First-principles data

Within PBEsol ΔSCF on r2SCAN+rVV10 geometries, a surface Hf atom (bonded to 6 O, and to N of the adsorbate; 1.0 Å below the adsorbate-free surface's top heavy atom) beside reacted Hf(NMe2)4 (turned into C8H25HfN4 (with H from the slab, on Hf and O)) on hydroxylated monoclinic HfO2 (001) facet with 7.6 μ-OH groups per nm² (coverage = 0.95/nm2) (remark: its lab check passed, but had no case like this; its calibration, in a metal, may not carry over; other products may be lower; less sure for a transition metal in a compound) is found to have a Hf 4f7/2 binding energy (referenced to the vacuum level of the adsorbate-free surface, calibrated to one measured line) of 21.03 eV.